Computed values

Within DFT-PBEsol, cubic Laves phase NbCr2 is found to have a density of states within about 0.2 eV of the Fermi level of 1.084 states/eV per atom.
ordered Hf0.5Zr0.5C (space group R-3m, #166) (-3.6% biaxial strain in (0001), no Poisson relaxation) was studied in DFT-PBE, where its density of states within about 0.2 eV of the Fermi level equals 0.138 states/eV per atom.